Relaxed structures from a DFT study of interstitial H near the interface of Al2O3 on As-terminated GaAs(001)

They can include metastable forms and reference structures, such as a clean host or a free molecule. Learned potentials proposed many of the starting structures, and made any amorphous part.

A periodic cell (Al112As112Ga96H9O156, charge +1), relaxed in HSE06:
485
Lattice="11.3358 11.3358 0 -11.3358 11.3358 0 -0.0883 -0.3394 31.3893" pbc="T T T"
As -1.697 3.471 0.028
As -1.703 14.811 0.029
As 1.122 6.515 0.251
As -3.794 7.329 0.304
As -7.712 14.865 0.262
As 3.618 14.866 0.26
As 1.116 17.856 0.252
As -3.792 18.668 0.302
As -10.466 11.746 0.375
As 0.871 11.749 0.374
H 0.052 5.462 0.503
As -1.007 10.031 0.547
H 0.045 16.803 0.5
As -1.009 21.367 0.547
As -6.472 10.159 0.732
As 4.868 10.156 0.728
As -4.769 11.931 0.908
As 6.57 11.927 0.904
Ga -2.753 5.289 1.373
Ga -2.751 16.632 1.378
Ga -0.163 2.535 1.619
Ga -0.166 13.875 1.616
Ga 2.715 5.285 1.686
Ga -5.953 14.024 1.735
Ga 5.378 14.014 1.726
Ga 2.707 16.622 1.682
Ga 0.049 8.072 1.783
Ga 0.041 19.409 1.789
Ga -5.439 8.181 1.868
Ga 5.901 8.183 1.87
Ga -8.577 11.027 1.868
Ga 2.768 11.029 1.859
Ga 8.58 10.948 2.067
Ga -2.756 10.95 2.064
As 4.242 6.748 3.043
As -4.261 15.323 2.986
As 7.077 15.301 2.97
As 4.236 18.084 3.04
As 1.331 3.862 3.149
As -1.482 6.681 3.098
As 1.326 15.201 3.148
As -1.492 18.026 3.108
As 1.46 9.487 3.22
As 1.443 20.828 3.234
As -7.208 12.512 3.269
As -1.396 12.509 3.284
As 4.127 12.511 3.268
As 9.941 12.506 3.286
As -4.187 9.544 3.439
As 7.146 9.548 3.442
Ga 5.647 16.64 4.462
Ga -5.679 16.674 4.493
Ga -0.058 5.301 4.554
Ga 2.878 8.084 4.612
Ga -5.729 11.046 4.639
Ga 0.032 10.982 4.593
Ga 5.605 11.05 4.648
Ga -2.924 13.928 4.561
Ga 8.406 13.912 4.565
Ga -0.064 16.642 4.553
Ga 2.863 19.414 4.608
Ga 0.004 22.312 4.622
Ga -2.773 8.044 4.688
Ga -8.618 13.884 4.681
Ga 2.713 13.885 4.678
Ga -2.782 19.391 4.708
As -1.477 3.925 6.02
As -4.286 6.642 5.994
As 1.404 6.69 5.993
As -1.358 9.543 6.014
As -7.12 9.574 6.028
As 4.217 9.575 6.034
As -4.291 12.47 6.015
As 7.049 12.465 6.024
As -7.106 15.295 5.995
As -1.484 15.274 6.027
As 4.226 15.293 5.992
As -4.305 18.034 6.041
As 1.393 18.031 5.999
As -9.958 12.396 6.078
As 1.372 12.399 6.075
As -1.4 20.896 6.053
Ga -2.778 11.045 7.34
Ga -0.073 2.482 7.45
Ga -5.725 8.069 7.353
Ga 0.039 8.133 7.44
Ga 5.646 8.17 7.447
Ga 8.475 11.003 7.428
Ga -0.068 13.832 7.444
Ga -5.691 13.895 7.436
Ga 5.619 13.867 7.432
Ga 0.009 19.468 7.438
Ga -2.876 5.292 7.477
Ga 2.818 5.333 7.461
Ga -8.547 10.962 7.481
Ga 2.81 10.988 7.477
Ga -2.877 16.662 7.475
Ga 2.803 16.659 7.455
As -4.055 9.359 8.631
As -1.411 6.723 8.841
As -7.153 12.486 8.841
As 1.365 3.91 8.853
As 4.217 6.772 8.877
As 1.399 9.554 8.884
As 7.063 9.589 8.861
As -1.462 12.412 8.887
As 4.234 12.433 8.861
As 9.867 12.411 8.885
As 1.374 15.233 8.863
As 7.036 15.237 8.892
As -4.301 15.266 8.896
As -1.44 18.09 8.86
As 4.217 18.094 8.878
As 1.374 20.891 8.887
H -4.997 10.237 9.46
Ga -0.037 5.311 10.295
Ga -2.781 8.083 10.334
Ga 2.806 8.165 10.328
Ga -0.035 10.961 10.284
Ga 5.663 11.03 10.287
Ga 2.803 13.828 10.29
Ga 8.45 13.824 10.316
Ga -8.576 13.872 10.313
Ga -2.88 13.854 10.292
Ga -5.702 16.71 10.304
Ga -0.046 16.657 10.281
Ga 5.64 16.681 10.293
Ga -2.857 19.501 10.285
Ga 2.784 19.496 10.301
Ga -0.057 22.304 10.295
Ga -5.985 11.362 10.623
As -1.508 3.956 11.717
As -4.263 6.736 11.733
As 1.376 6.719 11.719
As -1.472 9.579 11.737
As 4.233 9.622 11.692
As -9.965 12.384 11.686
As 1.385 12.379 11.675
As -7.12 15.299 11.707
As -1.502 15.292 11.716
As 4.222 15.279 11.698
As -4.255 18.088 11.73
As 1.381 18.05 11.715
As -1.481 20.907 11.735
As -7.158 9.595 11.752
As 7.077 12.406 11.758
As -4.224 12.476 11.825
Ga -0.104 2.463 13.03
Ga -0.09 13.792 13.015
Ga -0.083 8.094 13.124
Ga -5.633 8.229 13.103
Ga 5.68 8.234 13.082
Ga 2.828 11.019 13.144
Ga 5.679 13.908 13.111
Ga -0.089 19.429 13.11
Ga 2.791 5.332 13.178
Ga -8.559 11.033 13.198
Ga 8.481 10.986 13.227
Ga -5.673 13.967 13.163
Ga -2.899 16.68 13.25
Ga 2.8 16.652 13.161
Ga -2.897 5.331 13.261
Ga -2.846 10.965 13.258
As 1.352 3.782 14.442
As 1.355 15.115 14.435
As 4.289 6.827 14.5
As 1.371 9.512 14.461
As -7.099 12.546 14.507
As 4.244 12.536 14.493
As 4.287 18.155 14.493
As 1.344 20.837 14.487
As 7.026 9.553 14.63
As -1.388 12.437 14.556
As 9.938 12.434 14.559
As -1.444 6.74 14.675
As -4.309 9.552 14.652
As 7.027 15.228 14.695
As -4.3 15.258 14.721
As -1.44 18.077 14.671
Ga -0.122 5.046 15.912
Ga 2.822 8.191 15.908
Ga 0.103 10.975 15.927
Ga 5.65 11.148 15.918
Ga -5.692 11.155 15.93
Ga -0.119 16.382 15.904
Ga 2.826 19.521 15.91
Ga 0.084 22.318 15.94
Ga 2.786 13.843 16
Ga -8.561 13.852 16.018
Ga -5.857 16.681 16.049
Ga 5.485 16.661 16.029
Ga -2.806 13.772 16.11
Ga 8.523 13.771 16.108
Ga -2.806 19.574 16.139
Ga -2.797 8.228 16.156
As 1.915 6.087 16.993
As 1.922 17.414 16.988
As -7.661 10.215 17.156
As -1.798 10.189 17.156
As 3.679 10.215 17.154
As 9.522 10.19 17.164
As 3.668 4.387 17.445
As -9.48 11.942 17.411
As 1.862 11.942 17.405
As 3.675 15.713 17.433
As -1.205 3.591 17.513
As -4.281 6.678 17.518
As -1.2 14.931 17.511
As -4.277 18.024 17.522
As -4.306 12.371 17.566
As 7.023 12.368 17.566
H 5.928 13.451 17.748
H -5.397 13.457 17.751
H 1.452 6.367 18.403
H 1.465 17.695 18.399
Al -2.631 5.203 18.598
Al -2.63 16.542 18.597
Al -1.31 9.844 19.423
Al -1.312 21.179 19.425
Al -7.107 10.254 19.506
Al 4.228 10.255 19.504
O -1.598 6.109 19.7
Al -4.949 7.386 19.733
Al 6.388 7.389 19.736
O -1.598 17.446 19.701
O -0.448 8.333 19.951
O -6.286 8.717 20.004
O 5.05 8.719 20.006
O -0.448 19.669 19.953
O -2.941 10.128 20.124
O 8.394 10.127 20.129
O -6.035 11.615 20.096
O 5.299 11.614 20.097
O -3.147 4.332 20.155
O 2.223 7.477 20.245
O -8.774 10.296 20.178
O 2.561 10.297 20.177
O -3.145 15.666 20.153
O 2.222 18.812 20.244
Al -4.071 11.46 20.297
Al 7.263 11.461 20.295
O -8.612 13.315 20.272
O 2.724 13.315 20.271
Al 1.177 9.066 20.4
O 0.055 10.649 20.421
Al -9.86 11.898 20.423
Al 1.476 11.898 20.422
O -5.859 14.576 20.427
O 5.477 14.576 20.427
Al 1.177 20.402 20.401
O 0.055 21.984 20.423
O -6.216 6.25 20.46
O 5.12 6.251 20.461
O 0.258 1.954 20.614
O 0.358 4.625 20.631
O -3.081 12.932 20.566
O 8.255 12.932 20.567
Al -6.896 13.123 20.582
Al 4.439 13.122 20.582
O 0.258 13.29 20.612
O 0.358 15.96 20.63
Al -7.405 7.543 20.708
Al 3.932 7.544 20.709
O 2.843 4.671 20.823
Al 1.551 5.897 20.81
O -3.597 7.742 20.796
O 7.739 7.742 20.8
Al -4.088 14.4 20.816
Al 7.247 14.4 20.817
O 2.842 16.007 20.82
Al 1.55 17.232 20.809
Al -1.448 4.756 20.93
Al -1.748 7.419 20.921
Al -1.448 16.092 20.929
Al -1.749 18.755 20.923
Al 1.531 3.257 20.952
Al 1.531 14.592 20.951
Al 4.592 4.688 21.143
Al 4.592 16.024 21.142
Al -1.353 1.658 21.292
Al -1.352 12.993 21.291
Al -3.466 9.236 21.861
Al 7.87 9.238 21.862
O -1.644 3.266 22.068
O -1.734 8.901 22.144
O -4.131 10.916 22.12
O 7.204 10.918 22.122
O -1.645 14.601 22.067
O -1.733 20.237 22.146
O -1.596 6.055 22.177
O 1.054 9.043 22.173
O -1.596 17.39 22.178
O 1.054 20.379 22.174
O -9.559 11.95 22.288
O 1.776 11.95 22.288
O -7.571 7.718 22.441
O 3.765 7.718 22.442
Al -0.407 10.12 22.386
O -6.936 13.03 22.35
O 4.399 13.031 22.351
Al -0.406 21.456 22.387
O 1.33 6.361 22.522
O -1.191 11.737 22.502
O 10.146 11.738 22.503
O 1.33 17.697 22.522
O -4.325 14.24 22.591
O 7.01 14.24 22.592
O 1.477 3.435 22.895
O 1.476 14.771 22.894
O -6.484 15.853 22.857
O 4.851 15.855 22.857
Al 2.073 7.91 23.018
O -7.194 10.238 22.951
O 4.14 10.238 22.952
Al -7.928 11.722 23.026
Al 3.407 11.722 23.025
Al 2.073 19.245 23.019
O -4.655 8.523 23.168
O 6.68 8.524 23.169
Al -6.396 8.808 23.27
Al 4.94 8.808 23.271
Al -2.768 3.06 23.417
Al -5.886 13.945 23.442
Al 5.45 13.943 23.442
Al -2.768 14.395 23.417
Al 1.345 1.79 23.573
Al 1.345 13.126 23.572
Al 1.312 5.049 23.709
Al -3.817 11.56 23.749
Al 7.518 11.561 23.749
Al 1.312 16.385 23.709
Al -1.798 5.93 23.901
Al -1.799 17.265 23.902
O -0.132 10.326 24.189
O -2.694 12.882 24.23
O 8.641 12.883 24.231
O -0.131 21.662 24.19
O -2.846 4.508 24.365
O -5.317 12.27 24.361
O 6.018 12.271 24.362
O -2.846 15.843 24.364
O -2.579 7.389 24.458
Al -1.286 11.742 24.532
Al 10.05 11.742 24.533
O -8.594 12.464 24.497
O 2.741 12.464 24.497
O -2.58 18.724 24.458
O -0.03 1.793 24.616
Al 4.606 5.049 24.59
O 2.764 5.592 24.589
O -2.676 10.415 24.56
O 8.66 10.415 24.56
O -0.031 13.129 24.614
Al 4.606 16.386 24.59
O 2.764 16.929 24.588
O -0.237 5.357 24.65
O 2.062 8.481 24.672
O -0.237 16.693 24.65
O 2.062 19.816 24.672
Al -4.593 7.665 24.817
Al 6.743 7.665 24.817
O -6.404 8.241 24.939
O 4.931 8.241 24.939
O -6.369 14.653 24.95
O 4.966 14.654 24.949
O -5.049 5.934 25.019
O -5.049 17.27 25.019
Al -2.214 8.888 25.334
Al -2.215 20.224 25.333
Al 0.782 9.517 25.396
Al 0.782 20.853 25.397
Al -3.836 4.892 25.831
Al -7.85 9.002 25.802
Al 3.486 9.002 25.802
Al -3.837 16.227 25.831
O -7.086 10.595 25.946
O 4.25 10.596 25.946
Al -5.724 11.7 25.991
Al 5.611 11.7 25.991
Al -8.476 11.875 26.181
Al 2.859 11.876 26.181
O -3.755 8.515 26.261
O 7.58 8.516 26.26
O -0.603 8.749 26.288
O -0.604 20.084 26.288
Al -0.012 1.975 26.394
Al 2.739 6.027 26.374
O -9.417 10.339 26.392
O 1.918 10.339 26.391
Al -0.012 13.312 26.393
Al 2.739 17.363 26.373
O 4.154 5.032 26.479
Al -0.509 5.11 26.482
O -1.027 11.847 26.506
O 10.308 11.847 26.507
Al -0.509 16.447 26.482
O 4.154 16.369 26.479
O -2.34 5.607 26.602
O -2.341 16.943 26.601
Al -6.595 14.718 26.722
Al 4.741 14.719 26.722
O 1.713 1.86 26.819
O -6.873 12.848 26.83
O 4.462 12.849 26.83
O 1.712 13.196 26.819
O -4.351 11.389 26.922
O 6.985 11.391 26.922
O -0.708 3.458 26.971
O 1.142 5.608 26.953
O 3.171 7.678 26.959
O -0.708 14.794 26.971
O -4.775 15.171 26.959
O 6.56 15.172 26.959
O 1.142 16.944 26.953
O 3.172 19.014 26.959
Al -3.613 8.395 27.985
Al 7.722 8.396 27.984
Al -0.213 8.682 28.102
Al -0.215 20.018 28.103
Al -1 11.646 28.273
Al 10.334 11.646 28.274
Al -2.498 5.643 28.378
O -7.557 14.485 28.415
O 3.777 14.486 28.413
Al -2.499 16.979 28.377
O -3.902 6.732 28.489
O -3.903 18.068 28.487
Al 1.73 2.35 28.56
O -1.921 8.599 28.616
Al -4.39 11.464 28.634
Al 6.945 11.466 28.634
Al 1.729 13.687 28.56
O -0.78 16.841 28.648
O -1.923 19.936 28.615
O -0.121 1.763 28.724
O -0.779 5.504 28.651
O 1.046 7.616 28.675
O 0.2 10.336 28.664
Al -6.88 12.729 28.732
Al 4.455 12.73 28.731
O -0.121 13.1 28.725
Al -4.521 14.904 28.728
Al 6.814 14.906 28.728
O 1.045 18.952 28.673
O 0.199 21.672 28.664
Al 2.964 7.706 28.75
Al 2.963 19.042 28.751
O -2.855 4.019 28.88
Al 1.056 5.734 28.881
O -2.854 15.354 28.878
Al 1.054 17.07 28.881
Al -0.774 3.534 29.049
O -6.188 11.093 28.994
O 5.148 11.095 28.991
O -5.092 13.261 28.981
O 6.242 13.262 28.981
Al -0.775 14.87 29.049
O 1.079 3.89 29.132
O 2.917 5.896 29.06
O -2.529 11.345 29.106
O 8.805 11.344 29.107
O -8.663 12.225 29.065
O 2.673 12.226 29.064
O 1.077 15.227 29.132
O 2.915 17.233 29.062
O -4.219 9.53 29.213
O 7.113 9.529 29.212
O -6.492 7.79 29.287
O 4.844 7.788 29.285
O -8.391 9.426 29.372
O 2.947 9.426 29.37
O -5.666 16.195 29.398
O 5.668 16.196 29.397
Al -9.578 10.746 29.546
Al 1.759 10.746 29.546
Al 3.911 4.489 29.617
Al 3.909 15.826 29.616
Al -5.225 6.572 29.732
Al 6.111 6.571 29.731
Al -6.577 9.544 29.73
Al 4.762 9.543 29.726
Al -2.533 9.725 29.947
Al 8.799 9.724 29.948
H -4.48 11.766 30.844
H 6.86 11.763 30.84

A periodic cell (Al112As112Ga96H9O156, net moment 1 μB), relaxed in HSE06:
485
Lattice="11.3358 11.3358 0 -11.3358 11.3358 0 -0.0883 -0.3394 31.3893" pbc="T T T"
As -1.712 3.486 0.021
As -1.705 14.816 0.026
As 1.101 6.527 0.243
As 1.112 17.854 0.248
As -3.801 7.34 0.303
As -7.719 14.872 0.258
As 3.615 14.87 0.259
As -3.794 18.675 0.297
As -10.475 11.752 0.375
As 0.861 11.755 0.373
H 0.029 5.475 0.491
As -1.016 10.04 0.548
H 0.042 16.799 0.494
As -1.014 21.367 0.545
As -6.481 10.165 0.734
As 4.848 10.174 0.723
As -4.778 11.936 0.908
As 6.55 11.941 0.895
Ga -2.763 5.302 1.381
Ga -2.757 16.634 1.382
Ga -0.18 2.547 1.612
Ga -0.174 13.881 1.622
Ga 2.697 5.296 1.673
Ga -5.962 14.031 1.739
Ga 5.371 14.03 1.74
Ga 2.703 16.624 1.686
Ga 0.033 8.081 1.791
Ga 0.04 19.407 1.789
Ga -5.445 8.189 1.873
Ga 5.891 8.205 1.852
Ga -8.587 11.031 1.873
Ga 2.747 11.037 1.873
Ga 8.554 10.95 2.045
Ga -2.767 10.956 2.069
As 4.222 6.785 3.007
As -4.267 15.329 2.984
As 7.062 15.329 2.987
As 4.228 18.09 3.041
As 1.313 3.876 3.136
As -1.502 6.696 3.108
As -1.495 18.026 3.109
As 1.432 9.501 3.236
As 1.321 15.204 3.152
As 1.432 20.829 3.234
As -7.219 12.518 3.271
As -1.406 12.515 3.286
As 4.12 12.516 3.272
As 9.898 12.518 3.254
As 7.139 9.55 3.438
As -4.198 9.553 3.445
Ga -5.695 16.72 4.448
Ga 5.643 16.679 4.497
Ga -0.073 5.311 4.556
Ga 2.864 8.093 4.61
Ga -0.006 10.986 4.626
Ga -2.937 13.922 4.573
Ga 8.391 13.925 4.567
Ga -0.069 16.643 4.562
Ga 2.864 19.421 4.616
Ga -0.049 22.32 4.577
Ga -2.789 8.059 4.715
Ga -5.74 11.056 4.652
Ga 5.6 11.05 4.652
Ga -8.637 13.897 4.671
Ga 2.709 13.888 4.685
Ga -2.788 19.39 4.712
As -7.126 15.366 5.927
As -1.497 3.941 6.021
As -4.313 6.699 6.044
As 1.385 6.706 5.992
As -7.119 9.57 6.037
As 4.213 9.572 6.035
As -10.03 12.405 6.015
As -4.294 12.465 6.031
As 7.044 12.465 6.026
As -1.487 15.269 6.031
As 4.224 15.296 5.998
As -4.309 18.026 6.037
As 1.393 18.03 6.003
As -1.402 20.894 6.049
As -1.407 9.566 6.057
As 1.369 12.399 6.081
Ga -5.711 13.968 7.34
Ga -0.086 2.496 7.444
Ga 0.012 8.142 7.446
Ga 5.644 8.162 7.447
Ga -8.623 10.965 7.389
Ga -2.861 11.003 7.448
Ga 8.475 11 7.428
Ga 5.619 13.868 7.44
Ga 0.013 19.47 7.448
Ga -2.89 5.317 7.483
Ga 2.797 5.34 7.456
Ga -5.695 8.161 7.467
Ga 2.805 10.983 7.483
Ga -0.073 13.825 7.455
Ga -2.888 16.645 7.487
Ga 2.806 16.661 7.465
As -7.455 12.765 8.511
As 1.323 3.945 8.857
As -1.439 6.748 8.853
As 4.218 6.759 8.877
As -4.223 9.53 8.875
As 1.397 9.546 8.889
As 7.064 9.581 8.861
As -1.456 12.401 8.894
As 4.234 12.427 8.865
As 9.87 12.407 8.884
As -4.303 15.227 8.9
As 1.376 15.229 8.868
As 7.039 15.237 8.897
As -1.441 18.08 8.858
As 4.222 18.087 8.885
As 1.397 20.883 8.89
H -6.375 11.858 9.525
Ga -0.072 5.337 10.29
Ga -2.825 8.127 10.304
Ga 2.807 8.152 10.328
Ga -0.038 10.947 10.299
Ga 5.664 11.022 10.289
Ga -2.875 13.806 10.322
Ga 2.805 13.822 10.299
Ga 8.455 13.821 10.317
Ga -8.614 13.905 10.308
Ga -5.696 16.686 10.295
Ga -0.044 16.65 10.288
Ga 5.648 16.681 10.308
Ga -2.853 19.491 10.287
Ga 2.821 19.488 10.328
Ga -0.044 22.294 10.285
Ga -5.473 10.857 10.491
As -1.498 3.941 11.723
As -4.241 6.722 11.743
As 1.388 6.698 11.722
As 4.237 9.609 11.693
As -9.94 12.361 11.678
As 1.391 12.367 11.684
As -7.096 15.261 11.702
As -1.497 15.279 11.718
As 4.228 15.27 11.707
As 1.386 18.042 11.718
As -4.25 18.069 11.727
As -1.47 20.897 11.733
As -7.088 9.555 11.752
As -1.458 9.551 11.752
As -4.165 12.391 11.85
As 7.081 12.399 11.759
Ga -0.083 2.44 13.021
Ga -0.085 13.78 13.025
Ga -0.065 8.074 13.127
Ga -5.638 8.177 13.125
Ga 5.688 8.218 13.077
Ga -5.641 13.885 13.125
Ga 5.685 13.897 13.118
Ga -0.079 19.42 13.114
Ga 2.812 5.299 13.166
Ga -8.49 11.004 13.153
Ga 2.835 11.005 13.15
Ga 8.491 10.976 13.222
Ga 2.803 16.642 13.169
Ga -2.889 5.312 13.265
Ga -2.783 10.96 13.293
Ga -2.891 16.66 13.251
As 1.366 3.761 14.442
As 1.363 15.101 14.445
As 4.301 6.802 14.495
As 1.385 9.494 14.473
As -7.077 12.518 14.507
As 4.254 12.521 14.502
As 4.296 18.114 14.527
As 1.379 20.83 14.464
As -4.289 9.527 14.648
As 7.036 9.539 14.626
As -1.341 12.424 14.6
As 9.953 12.419 14.557
As -1.429 6.719 14.681
As -4.293 15.217 14.701
As 7.036 15.208 14.709
As -1.433 18.062 14.673
Ga -0.107 5.026 15.914
Ga 2.839 8.166 15.907
Ga -5.673 11.122 15.928
Ga 5.662 11.129 15.922
Ga -0.111 16.368 15.912
Ga 2.829 19.502 15.912
Ga 0.108 22.297 15.922
Ga 0.134 10.957 15.952
Ga -8.541 13.828 16.008
Ga 2.793 13.825 16.01
Ga -5.84 16.646 16.032
Ga -2.793 13.76 16.116
Ga 8.542 13.755 16.111
Ga 5.487 16.624 16.057
Ga -2.798 19.559 16.135
Ga -2.791 8.21 16.152
As 1.936 6.059 16.998
As 1.927 17.394 17.007
As -7.652 10.195 17.158
As -1.783 10.167 17.158
As 3.698 10.19 17.161
As 9.545 10.173 17.154
As 3.69 4.359 17.44
As -9.468 11.925 17.41
As 1.889 11.92 17.426
As -1.197 3.581 17.523
As -4.277 6.665 17.524
As -1.2 14.928 17.526
As 3.673 15.684 17.461
As -4.278 18.015 17.518
As -4.296 12.348 17.573
As 7.041 12.346 17.572
H -5.39 13.429 17.762
H 5.947 13.429 17.762
H 1.477 6.333 18.411
H 1.454 17.66 18.418
Al -2.625 5.199 18.599
Al -2.63 16.543 18.598
Al -1.301 9.837 19.422
Al -1.302 21.173 19.418
Al 4.236 10.249 19.508
Al -7.103 10.25 19.504
O -1.594 6.108 19.704
Al -4.942 7.381 19.735
Al 6.393 7.384 19.733
O -1.596 17.447 19.703
O -0.439 8.328 19.96
O -6.278 8.716 20.011
O 5.06 8.716 20.016
O -0.44 19.665 19.958
O -2.93 10.126 20.128
O 8.406 10.126 20.127
O -6.035 11.612 20.096
O 5.302 11.613 20.098
O -3.143 4.331 20.161
O 2.23 7.476 20.248
O -8.767 10.296 20.184
O 2.571 10.292 20.186
O -3.147 15.671 20.159
O 2.229 18.814 20.248
Al -4.064 11.461 20.276
Al 7.272 11.46 20.276
O -8.609 13.316 20.272
O 2.728 13.318 20.276
Al 1.186 9.065 20.404
O 0.063 10.646 20.423
Al -9.855 11.897 20.416
Al 1.482 11.897 20.414
O -5.856 14.572 20.427
O 5.48 14.573 20.428
Al 1.184 20.402 20.403
O 0.061 21.983 20.422
O -6.212 6.248 20.464
O 5.124 6.247 20.462
O 0.261 1.954 20.612
O 0.361 4.624 20.633
O -3.075 12.933 20.565
O 8.261 12.933 20.566
Al -6.894 13.119 20.579
Al 4.443 13.12 20.58
O 0.262 13.289 20.611
O 0.36 15.96 20.633
Al -7.398 7.543 20.71
Al 3.938 7.542 20.711
O 2.845 4.67 20.821
Al 1.553 5.897 20.806
O -3.592 7.742 20.8
O 7.743 7.742 20.799
Al -4.085 14.399 20.814
Al 7.25 14.398 20.816
O 2.844 16.008 20.824
Al 1.552 17.234 20.805
Al -1.445 4.755 20.931
Al -1.744 7.418 20.925
Al -1.446 16.092 20.928
Al -1.744 18.755 20.925
Al 1.534 3.256 20.951
Al 1.533 14.593 20.951
Al 4.595 4.685 21.139
Al 4.594 16.021 21.14
Al -1.349 1.657 21.29
Al -1.349 12.993 21.289
Al -3.461 9.241 21.857
Al 7.875 9.24 21.856
O -1.639 3.264 22.07
O -1.73 8.901 22.149
O -4.129 10.92 22.114
O 7.208 10.919 22.114
O -1.641 14.601 22.067
O -1.73 20.236 22.149
O -1.593 6.052 22.181
O 1.059 9.043 22.177
O -1.594 17.389 22.179
O 1.059 20.38 22.175
O 1.777 11.95 22.286
O -9.559 11.951 22.287
O -6.935 13.029 22.349
O 4.402 13.029 22.35
O -7.567 7.718 22.444
O 3.769 7.716 22.445
Al -0.402 10.121 22.384
Al -0.403 21.456 22.384
O 1.331 6.361 22.521
O -1.187 11.738 22.501
O 10.149 11.738 22.501
O 1.331 17.698 22.52
O -4.323 14.239 22.59
O 7.013 14.238 22.591
O 1.477 3.436 22.896
O 1.477 14.772 22.895
O -6.483 15.851 22.855
O 4.853 15.851 22.855
Al 2.077 7.907 23.019
O -7.198 10.238 22.961
O 4.139 10.238 22.961
Al -7.929 11.723 23.024
Al 3.407 11.722 23.024
Al 2.077 19.245 23.018
O -4.652 8.527 23.168
O 6.684 8.526 23.167
Al -6.393 8.81 23.27
Al 4.943 8.809 23.27
Al -2.766 3.058 23.415
Al -5.885 13.945 23.439
Al 5.451 13.944 23.44
Al -2.766 14.395 23.414
Al 1.344 1.79 23.571
Al 1.345 13.126 23.57
Al 1.31 5.05 23.709
Al -3.817 11.562 23.742
Al 7.519 11.561 23.742
Al 1.311 16.387 23.708
Al -1.798 5.929 23.905
Al -1.797 17.265 23.903
O -0.131 10.327 24.188
O -2.694 12.883 24.227
O 8.642 12.882 24.229
O -0.131 21.662 24.188
O -2.847 4.506 24.363
O -5.316 12.271 24.36
O 6.02 12.27 24.36
O -2.846 15.842 24.363
O -2.58 7.389 24.457
Al -1.286 11.743 24.529
Al 10.05 11.742 24.53
O -8.594 12.466 24.496
O 2.742 12.465 24.496
O -2.579 18.724 24.457
O -0.03 1.793 24.614
Al 4.607 5.05 24.587
O 2.765 5.593 24.586
O -2.676 10.417 24.557
O 8.661 10.416 24.556
O -0.03 13.129 24.614
Al 4.606 16.386 24.587
O 2.765 16.93 24.586
O -0.236 5.36 24.654
O 2.063 8.478 24.673
O -0.235 16.695 24.652
O 2.063 19.815 24.672
Al -4.59 7.667 24.815
Al 6.746 7.666 24.814
O -6.402 8.244 24.939
O 4.934 8.242 24.939
O -6.368 14.654 24.948
O 4.966 14.654 24.948
O -5.05 5.935 25.014
O -5.048 17.27 25.015
Al -2.214 8.89 25.33
Al -2.213 20.225 25.329
Al 0.783 9.517 25.394
Al 0.783 20.853 25.395
Al -3.839 4.892 25.827
Al -7.848 9.005 25.801
Al 3.488 9.004 25.8
Al -3.837 16.228 25.828
O -7.085 10.598 25.948
O 4.251 10.597 25.947
Al -5.724 11.703 25.991
Al 5.612 11.702 25.99
Al -8.477 11.878 26.18
Al 2.859 11.877 26.18
O -3.755 8.52 26.258
O 7.581 8.519 26.256
O -0.604 8.75 26.285
O -0.603 20.085 26.285
Al -0.014 1.977 26.393
Al 2.741 6.029 26.371
O -9.417 10.341 26.387
O 1.918 10.341 26.387
Al -0.013 13.313 26.392
Al 2.74 17.366 26.372
O 4.156 5.035 26.476
Al -0.51 5.116 26.491
O -1.029 11.849 26.505
O 10.307 11.848 26.505
Al -0.509 16.45 26.488
O 4.155 16.371 26.476
O -2.347 5.61 26.596
O -2.344 16.945 26.598
Al -6.595 14.721 26.721
Al 4.739 14.721 26.721
O 1.711 1.863 26.818
O -6.874 12.852 26.829
O 4.461 12.852 26.828
O 1.712 13.198 26.817
O -4.352 11.394 26.924
O 6.986 11.395 26.921
O -0.712 3.46 26.969
O 1.147 5.607 26.952
O 3.174 7.679 26.957
O -0.71 14.795 26.969
O -4.776 15.173 26.957
O 6.558 15.173 26.956
O 1.145 16.945 26.952
O 3.173 19.017 26.958
Al -3.615 8.403 27.982
Al 7.721 8.4 27.98
Al -0.216 8.686 28.101
Al -0.216 20.021 28.101
Al -1.003 11.649 28.273
Al 10.333 11.647 28.273
Al -2.504 5.65 28.371
O -7.561 14.49 28.412
O 3.775 14.489 28.411
Al -2.501 16.984 28.374
O -3.907 6.739 28.485
O -3.907 18.073 28.481
Al 1.727 2.355 28.56
O -0.781 5.513 28.628
O -1.924 8.605 28.613
Al -4.393 11.467 28.636
Al 6.944 11.466 28.633
Al 1.728 13.69 28.559
O -0.78 16.846 28.637
O -1.924 19.938 28.612
O -0.124 1.766 28.722
O 1.044 7.62 28.667
Al 2.962 7.71 28.747
O 0.198 10.34 28.661
Al -6.884 12.734 28.733
Al 4.453 12.733 28.73
O -0.122 13.102 28.723
Al -4.523 14.91 28.728
Al 6.811 14.91 28.727
O 1.045 18.955 28.67
Al 2.962 19.046 28.749
O 0.199 21.675 28.661
O -2.858 4.026 28.872
Al 1.054 5.739 28.881
O -2.857 15.36 28.876
Al 1.055 17.074 28.883
Al -0.78 3.536 29.047
O -6.192 11.098 28.993
O 5.145 11.096 28.985
O -5.096 13.266 28.98
O 6.239 13.266 28.977
O 1.072 3.895 29.129
O 2.915 5.901 29.061
O -2.531 11.349 29.106
O 8.805 11.346 29.106
O -8.666 12.229 29.064
O 2.67 12.228 29.063
Al -0.777 14.871 29.051
O 1.075 15.23 29.129
O 2.916 17.236 29.059
O -4.222 9.536 29.209
O 7.114 9.534 29.207
O -6.495 7.796 29.285
O 4.841 7.795 29.282
O -8.395 9.43 29.37
O 2.94 9.43 29.366
O -5.669 16.202 29.393
O 5.667 16.201 29.393
Al 1.754 10.751 29.549
Al 3.909 4.493 29.618
Al -9.582 10.751 29.552
Al 3.908 15.828 29.618
Al -5.228 6.578 29.731
Al 6.109 6.578 29.729
Al -6.584 9.55 29.733
Al 4.752 9.55 29.726
Al -2.538 9.729 29.949
Al 8.798 9.725 29.949
H -4.486 11.767 30.843
H 6.834 11.785 30.83
